Calculated properties

MgCd2Zn2S5 (space group Cm), (010) surface, 3.9 Å film by r2SCAN+D4 → specific surface energy 0.53 J/m²
Zr3N2 (space group R-3c), (0001) surface, 7.8 Å film by r2SCAN meta-GGA → specific surface energy 2.57 J/m²
Al2AgZr2(100) surface (space group P4/mbm), film thickness 9.9 Å by r2SCAN+SOC (remark: doubtful: it includes the strain energy of another functional's geometry) → specific surface energy 1.88 J/m²
ZrNi2Sn (space group P63/mmc), (10-10) surface, 11.0 Å film by GGA-PBEsol → specific surface energy 2.32 J/m²
Zr5C4N(010) surface (space group Immm), film thickness 9.3 Å by BEEF-vdW (remark: doubtful: it includes the strain energy of another functional's geometry) → specific surface energy 1.66 J/m²
CuIrTi4(110) surface (space group P4/mmm), film thickness 6.4 Å by r2SCAN+SOC → specific surface energy 2.19 J/m²
CaLa2Ir (space group R-3m), (11-20) surface, 4.1 Å film by GGA-PBEsol → specific surface energy 0.86 J/m²
Ca2CuO3 (space group Immm), (100) surface, 4.8 Å film by HSE06 hybrid DFT (remark: doubtful: it includes the strain energy of another functional's geometry) → specific surface energy 1.71 J/m²
GaAl3As3Sb (space group P3m1), (11-20) surface, 10.2 Å film by GGA-PBEsol → specific surface energy 0.59 J/m²
wurtzite cadmium(II) oxide(11-20) surface, film thickness 14.5 Å by r2SCAN meta-GGA → specific surface energy 0.96 J/m²; vs lab value: CdO (Fm-3m): mean surface energy 0.5 J/m² (rough surface enthalpy from heat of dissolution of powder, heat of solution calorimetry)
Sc3Te4(001) surface (space group C2/m), film thickness 6.3 Å by PET-MAD-S 1.6 (machine-learned potential) → specific surface energy 0.93 J/m²
SnV2O6(11-20) surface (space group P-31m), film thickness 7.3 Å by GGA-PBEsol → specific surface energy 0.63 J/m²